At the r2SCAN with spin–orbit coupling level, electron transport in Cs$_{2}$Pt$_{3}$S$_{4}$ (No. 69) shows a maximum power factor per unit relaxation time (PF/τ) at 300 K of 23 ×10¹⁰ W/(m K² s), a maximum power factor per unit relaxation time (PF/τ) at 600 K of 30 ×10¹⁰ W/(m K² s) and a maximum power factor per unit relaxation time (PF/τ) at 900 K of 32 ×10¹⁰ W/(m K² s).
According to DFT-r2SCAN, cubic thorium(IV) oxide has a per-axis rms displacement of Th atoms from equilibrium at 0 K of 0.025 Å and a per-axis rms displacement of O atoms from equilibrium at 0 K of 0.055 Å.
At the r2SCAN and r2SCAN+rVV10 level, Mg(NH$_{3}$)$_{2}$Br$_{2}$ (No. 62) shows a static dielectric constant ε$_{0}$ of 5.4.
At the r2SCAN with spin–orbit coupling level, electron transport in TlDySe$_{2}$ (No. 166) shows a thermoelectric power at 900 K and a carrier density of 1e+18 cm⁻³ of -795 μV K⁻¹, a thermoelectric power at 900 K and a carrier density of 1e+19 cm⁻³ of -599 μV K⁻¹, a thermoelectric power at 900 K and a carrier density of 1e+20 cm⁻³ of -401 μV K⁻¹ and a thermoelectric power at 900 K and a carrier density of 1e+21 cm⁻³ of -209 μV K⁻¹.
According to HSE06 with spin–orbit coupling, electron transport in Sr$_{2}$ZnS$_{3}$ (No. 62) has a thermoelectric power at 300 K and a carrier density of 1e+18 cm⁻³ of -406 μV K⁻¹, a thermoelectric power at 300 K and a carrier density of 1e+19 cm⁻³ of -216 μV K⁻¹ and a thermoelectric power at 300 K and a carrier density of 1e+20 cm⁻³ of -72 μV K⁻¹.
At the HSE06 with spin–orbit coupling level, p-type transport in YCuSnSe$_{2}$S (No. 63) shows a thermoelectric power at 300 K and a carrier density of 1e+18 cm⁻³ of 468 μV K⁻¹, a thermoelectric power at 300 K and a carrier density of 1e+19 cm⁻³ of 280 μV K⁻¹, a thermoelectric power at 300 K and a carrier density of 1e+20 cm⁻³ of 153 μV K⁻¹ and a thermoelectric power at 300 K and a carrier density of 1e+21 cm⁻³ of 93 μV K⁻¹.
At the DFT-r2SCAN level, Ni7Zn6Ge2 (Fd-3m) (remark: without LO-TO splitting) shows a maximum zone-center phonon frequency (no LO-TO splitting) of 276 cm-1.
According to HSE06 with spin–orbit coupling, holes in Ga2S3 (I41md) has a thermoelectric power at 900 K and a carrier density of 1e+18 cm⁻³ of 738 μV K⁻¹, a thermoelectric power at 900 K and a carrier density of 1e+19 cm⁻³ of 540 μV K⁻¹, a thermoelectric power at 900 K and a carrier density of 1e+20 cm⁻³ of 343 μV K⁻¹ and a thermoelectric power at 900 K and a carrier density of 1e+21 cm⁻³ of 156 μV K⁻¹.